Computed values

Compound  Space group  Case  Theory  Remark  Result  experiment
monoclinic TaRuS₄  P2₁/c, no. 14  -  PBE  -  density of states within about 0.4 eV of the Fermi energy 0.503 states/eV per atom  -
orthorhombic BC₂As  Pmm2, no. 25  -  PBEsol  -  density of states within about 0.2 eV of the Fermi energy 0.020 states/eV per atom; polycrystalline shear modulus in the Voigt-Reuss-Hill approximation 206.1 GPa; Young's modulus E in the Hill approximation 476.1 GPa; ν_H 0.155; Vickers hardness predicted by an empirical model 31.12 GPa; longitudinal wave velocity of the polycrystalline aggregate 10.09 km/s  -
monoclinic VPtS₂Se₂  Pm, no. 6  -  PBE+D3(BJ)  -  formation energy per atom -0.55 eV per atom  -
Ru2SnSeS2  Pc  +1% uniaxial strain along [010]  PBEsol  -  atomic volume 17.5 Å^3/atom  -
tetragonal In₂AlP₃  I-4m2, no. 119  with the lattice vectors of In₂AlAs₃  PBE  -  calculated band gap 0.46 eV  -
trigonal Bi₅GaSe₄Te₅  P3m1, no. 156  -  r2SCAN+D3(BJ)  -  formation energy per atom -0.31 eV per atom  -
ilmenite-type SnMnO3  R-3  at 7.5 GPa  PBE0  -  largest atomic spin magnetic moment 4.544 μ_B  -
trigonal ZnCd₅Te₆  P31m, no. 157  under biaxial strain of +2% in the (0001) plane, other dimensions fixed  PBEsol  -  E_strained − E_unstrained 7.644 meV per atom; average in-plane stress (tensile positive) 1.783 GPa  -
PtPdF8  C2  -1% uniaxial strain along [100]  PET-MAD-S 1.6 (machine-learned potential)  -  E_strained − E_unstrained 0.179 meV per atom; uniaxial stress (+ tensile, − compressive) -0.449 GPa  -
AgAlSSe  R3m  +3% biaxial strain in the (0001) plane, other dimensions held  PBEsol  -  E_strained − E_unstrained 17.18 meV per atom; average in-plane stress (tensile positive) 3.828 GPa  -
SnO (tin monoxide)  -  two-dimensional (2D) nanosheet  PBE  without LO-TO splitting  highest Γ-point phonon frequency 508 cm⁻¹  -
AgCl (silver chloride)  -  two-dimensional (2D) nanosheet  r2SCAN+D3(BJ)  -  ionization potential (IP) 7.11 eV  -
cubic CaAu₅  F-43m, no. 216  (111)-plane biaxial strain: -3%  PBEsol  -  lattice parameter a 7.648 Å; mass density 15.25 g/cm^3; average distance from each atom to its closest neighbor 2.817 Å; shortest Au–X distance (X in the first shell) 2.643 Å; longest Au bond length in the first coordination shell 3.438 Å; lattice strain Δd/d_0 of the (111) planes 3.091 %  unstrained CaAu5 (C15b, F-43m): a = 7.747 Å
trigonal AgSb₂AlTe₅  P3m1, no. 156  -  TPSS  -  density of states within about 0.2 eV of the Fermi energy 0.196 states/eV per atom  -
monoclinic InGa₃Al₂N₆  Cm, no. 8  -  PBEsol  -  atomic volume 11.7 Å^3/atom  -
Ni3Sn2Bi2  C2/m  -  r2SCAN  -  shortest Sn–X distance (X in the first shell) 2.653 Å; longest Sn bond length in the first coordination shell 2.854 Å  -
ZnPb₂O₃  -  two-dimensional (2D) nanosheet  HSE06  -  ionization potential (IP) 5.00 eV  -
rhombohedral PtCu₄  R-3m, no. 166  (0001)-plane biaxial strain: +1.5%  r2SCAN  -  lattice strain Δd/d_0 of the (0001) planes -1.234 %  -
Bi5Sb3  R3m  -  MACE-MPA-0 (machine-learned potential)  -  atomic volume 35.4 Å^3/atom  -
tetragonal Al₃As₂Sb  I-4m2, no. 119  -  HSE03  -  calculated band gap 1.66 eV  -
1T-TiSe2  P-3m1  at 2 GPa  vdW-DF-C09  without LO-TO splitting  highest Γ-point phonon frequency 320 cm⁻¹  -
monoclinic ordered Sn₀.₅Si₀.₅O₂  C2, no. 5  -  SevenNet-l3i5 (machine-learned potential)  -  incompressibility 24 GPa  -
Li6PBi  P-6m2  +0.75% biaxial strain in the (0001) plane  PBE  -  lattice strain Δd/d_0 of the (0001) planes -0.045 %  -
PtSe₂ (platinum diselenide)  -  two-dimensional (2D) nanosheet, with the lattice vectors of PtS₂  PW91  -  ionization potential (IP) 5.35 eV  -